Simulation summary

Calculations on La3Pt3InGa2 (Amm2) with PBEsol yield a S-wave velocity of the polycrystalline material of 1.794 km s⁻¹ and a Debye temperature from elastic constants of 215.1 K.

With PBEsol, we obtain for Cr₃NAs (No. 140) (remark: doubtful) a S-wave velocity of the polycrystalline material of 4.072 km s⁻¹ and a Debye temperature from elastic constants of 607.6 K.

With PBEsol, we obtain for CuSnBiSe₃ (No. 11) a S-wave velocity of the polycrystalline material of 1.483 km s⁻¹ and a Debye temperature from elastic constants of 170.0 K.

With PET-OMAD-S (machine-learned potential), we obtain for MgCd₅Hg₂Se₈ (No. 8) a S-wave velocity of the polycrystalline material of 1.514 km s⁻¹ and a Debye temperature from elastic constants of 167.3 K.

Calculations on CdHg₃Zn₆S₁₀ (No. 6) with Stillinger-Weber (force field) yield a S-wave velocity of the polycrystalline material of 2.339 km s⁻¹ and a Debye temperature from elastic constants of 280.1 K.

Calculations on RuCo₃Ni₃Zn (No. 42) with MACE-MPA-0 (machine-learned potential) yield a S-wave velocity of the polycrystalline material of 3.199 km s⁻¹ and a Debye temperature from elastic constants of 468.0 K.

Calculations on Mn₃FePdNi₅ (No. 25) with SevenNet-l3i5 (machine-learned potential) (remark: doubtful: it relaxed to a cell whose proportions differ from the given one's by over 8%) yield a S-wave velocity of the polycrystalline material of 2.424 km s⁻¹ and a Debye temperature from elastic constants of 356.0 K.

With PET-OMAD-S (machine-learned potential), we obtain for Ca₄GeTe₃S₂ (No. 1) a S-wave velocity of the polycrystalline material of 2.552 km s⁻¹ and a Debye temperature from elastic constants of 279.8 K.

With PBEsol, we obtain for LiAgHgSnS₃Te (No. 1) a S-wave velocity of the polycrystalline material of 1.641 km s⁻¹ and a Debye temperature from elastic constants of 187.6 K.

With PET-MAD-S 1.6 (machine-learned potential), we obtain for ZrNb₃Ta₂Au₄ (No. 38) a S-wave velocity of the polycrystalline material of 1.956 km s⁻¹ and a Debye temperature from elastic constants of 249.0 K.

Calculations on PdPt₅AlIn (No. 71) with SevenNet-0 (machine-learned potential) yield a S-wave velocity of the polycrystalline material of 1.738 km s⁻¹ and a Debye temperature from elastic constants of 232.7 K.

Calculations on CoNi₁₁Zn₄C₂ (No. 69) with SevenNet-0 (machine-learned potential) yield a S-wave velocity of the polycrystalline material of 2.593 km s⁻¹ and a Debye temperature from elastic constants of 390.6 K.

With PBEsol, we obtain for Ga₄AlP₄Sb (No. 8) a S-wave velocity of the polycrystalline material of 3.294 km s⁻¹ and a Debye temperature from elastic constants of 390.6 K.

With MACE-MPA-0 (machine-learned potential), we obtain for Sc₅Bi₂Sb₂Te (No. 12) a S-wave velocity of the polycrystalline material of 2.473 km s⁻¹ and a Debye temperature from elastic constants of 274.5 K.

With r²SCAN, we obtain for Ti2Co3Pt3 (R-3m) (remark: doubtful) a S-wave velocity of the polycrystalline material of 3.001 km s⁻¹ and a Debye temperature from elastic constants of 416.7 K.

Calculations on Zr₃TiNi₄Ge₄ (No. 215) with MACE-MPA-0+D3(BJ) (machine-learned potential) yield a S-wave velocity of the polycrystalline material of 3.234 km s⁻¹ and a Debye temperature from elastic constants of 425.7 K.

Calculations on MgCdCu₃Si (No. 186) with MACE-MPA-0 (machine-learned potential) yield a S-wave velocity of the polycrystalline material of 2.682 km s⁻¹ and a Debye temperature from elastic constants of 363.4 K.

Calculations on VZnPt₇ (No. 44) with MACE-MPA-0 (machine-learned potential) yield a S-wave velocity of the polycrystalline material of 2.015 km s⁻¹ and a Debye temperature from elastic constants of 273.1 K.

With PET-MAD-S 1.6 (machine-learned potential), we obtain for Mg₃ZrTa₂Zn₃Sn₃ (No. 2) a S-wave velocity of the polycrystalline material of 2.099 km s⁻¹ and a Debye temperature from elastic constants of 263.3 K.

With PBEsol, we obtain for Nb₂VC₂ (No. 127) a S-wave velocity of the polycrystalline material of 4.634 km s⁻¹ and a Debye temperature from elastic constants of 691.4 K.

With PET-OMAD-S (machine-learned potential), we obtain for Cd₃Zn₃S₂Te₂Se₂ (No. 6) a S-wave velocity of the polycrystalline material of 1.898 km s⁻¹ and a Debye temperature from elastic constants of 214.7 K.

Calculations on CoNiCu₅ (No. 15) with EAM (force field) yield a S-wave velocity of the polycrystalline material of 2.585 km s⁻¹ and a Debye temperature from elastic constants of 379.8 K.

With MACE-MPA-0 (machine-learned potential), we obtain for Mg₂Sc₂Pd₃Pt₉ (No. 139) a S-wave velocity of the polycrystalline material of 2.166 km s⁻¹ and a Debye temperature from elastic constants of 286.8 K.

With r²SCAN, we obtain for Hf₃Ta₄TiSi₄ (No. 38) a S-wave velocity of the polycrystalline material of 3.338 km s⁻¹ and a Debye temperature from elastic constants of 429.1 K.